(O$_{2}$)_i in amorphous In–Ga–Zn–O (In:Ga:Zn = 1:1:2) (Fermi level at the bottom of the conduction band, with O$_{2}$ gas as the reference state) was studied in DD-PBE0 (remark: a learned potential made the glass; not checked against measurements, and a related check on crystals missed; without dispersion), where its standard deviation over sites beside voids of the formation energy (charge 0) equals 0.46 eV, its standard deviation over sites beside voids of the formation energy (charge -1) equals 0.53 eV and its standard deviation over sites beside voids of the formation energy (charge -2) equals 0.67 eV. Si* on Al/Sc-terminated Al$_{3}$Sc(111) (1.1 Si/nm², most stable site) was studied in rev-vdW-DF2, where its vibrational frequency of Si in the fixed host (lowest of three modes) equals 214 cm⁻¹, its vibrational frequency of Si in the fixed host (middle of three modes) equals 239 cm⁻¹ and its vibrational frequency of Si in the fixed host (highest of three modes) equals 246 cm⁻¹. An O atom (bonded to 3 In and 1 Ga; 3.51 Å from the defect) at interstitial H (charge +1; as a hydroxyl; nearest metals Ga at 2.5 Å, Ga at 2.6 Å, In at 2.7 Å, In at 2.8 Å and In at 2.9 Å) in non-crystalline In-Ga oxide of metal composition In:Ga = 2:1 was studied in LAK on r2SCAN geometries (remark: such values missed their lab check; a learned potential made the glass), where its quadrupole coupling C_Q of ¹⁷O equals -3.12 MHz. gaseous cyclo[C(CH3)CH2CH2CH2CH] was studied in PBE0-D3(BJ), where its dipole moment equals 0.27 D, its HOMO energy equals -6.52 eV, its calculated HOMO-LUMO gap equals 6.39 eV, its zero-point energy equals 380.3 kJ/mol and its standard entropy at 298 K equals 327 J/(mol K). Within transition-state theory on ωB97M-V//r2SCAN+rVV10, the reaction butanal → C4H7O* + H* (as an enolate) on a-TiO$_{2}$ slab with 4.1 surface OH per nm² (at a gas pressure of 10 Pa, in a 1.46 nm² simulation cell) (remark: r2SCAN+rVV10 missed its lab check on sticking probabilities; one patch of a glass that a learned potential made; with estimated vibrations) is found to have a log10 of the rate constant of the reaction from the adsorbed state in s⁻¹ (250 °C) of -0.7. Al on Hf's site next to a vacancy of O in monoclinic HfO2 (space group P21/c) (in its lowest form at each charge) was studied in r2SCAN (remark: not checked against measurements), where its lowest principal value of the elastic dipole (positive if it expands the crystal) (charge -1, Fermi level at the valence band top) equals -14.8 eV, its middle principal value of the elastic dipole (positive if it expands the crystal) (charge -1, Fermi level at the valence band top) equals -4.6 eV and its highest principal value of the elastic dipole (positive if it expands the crystal) (charge -1, Fermi level at the valence band top) equals -2.3 eV. AlN:Ga (16.7 cat%), layered hexagonal structure with the layers fixed flat (stress-free, Al$_{40}$Ga$_{8}$N$_{48}$ SQS supercell, one configuration) was studied in LDA (remark: not checked against measurements), where its energy relative to the wurtzite phase equals 258.2 meV per formula unit. The ligand transfer F* + Hacac → acac* + HF, which hands acac to a top Zr atom (originally bonded to 6 F) on β-ZrF$_{4}$ (100) surface (1.54 nm² slab cell) was studied in rev-vdW-DF2//r2SCAN+rVV10 (remark: r2SCAN+rVV10 missed its lab check on barriers), where its activation barrier (from the adsorbed state) equals 0.61 eV, its transition-state energy (relative to the separated reactants) equals -0.95 eV, its reverse barrier (from the adsorbed products) equals 0.19 eV and its overall barrier (largest rise from any state to a later one, desorption included) equals 0.78 eV. An O atom (bonded to 3 Ga at 1.85 to 1.86 Å) in amorphous In-Ga-Zn oxide (In:Ga:Zn = 1:3:2) (defect-free, quenched sample 7) was studied in HSE06 on r2SCAN geometries (remark: such values missed their lab check; a learned potential made the glass), where its quadrupole coupling C_Q of ¹⁷O equals 5.79 MHz. Within RPBE ΔSCF on r2SCAN+rVV10 geometries, a surface Ru atom (bonded to 6 Al and 4 Ru, and to Cl of the adsorbate; 0.1 Å above the adsorbate-free surface's top heavy atom) beside intact adsorbed SiH3Cl on bare RuAl(110) (coverage 1.00 per nm²) (remark: its lab check passed, but had no case like this; at best metastable, as a reacted form is lower) is found to have a core-level Ru 3d5/2 binding-energy shift (relative to the substrate's own line) of 0.04 eV. Within optB88-vdW//rev-vdW-DF2, the reaction Ir(CH2CHCH2)3(g) + 3/2 Al(CH3)2Cl(g) → IrAl(s) + 1/2 AlCl3(g) + 3 CH3CHCH2(g) + 3/2 C2H2(g) + 3/2 H2(g) (remark: this method missed its lab check, putting depositions too far uphill) is found to have an electronic reaction energy of 0.93 eV, a reaction free energy with each gas at 1 bar (200 °C) of -2.10 eV, a reaction free energy with each gas at 1 bar (300 °C) of -2.65 eV and a reaction free energy with each gas at 1 bar (400 °C) of -3.20 eV. An Al-on-Si substitution paired with an Al-on-Si substitution (AlSi–AlSi) in quartz (SiO$_{2}$) (space group P3$_{2}$21) (charge -1, spin 1/2, about C1 symmetry, nucleus: O with 1 Si at 1.58 Å and 1 Al at 1.70 Å, 2.73 Å from the atom with the most spin) was studied in DD-PBE0 on HSE06 geometries, where its isotropic ¹⁷O hyperfine coupling a equals -3.94 MHz, its axial ¹⁷O hyperfine coupling b (A∥ = a + 2b) equals -5.68 MHz, its quadrupole coupling eQVzz/h of ¹⁷O equals -3.81 MHz and its net spin on the atom (in its Voronoi cell) equals 0.028 electrons.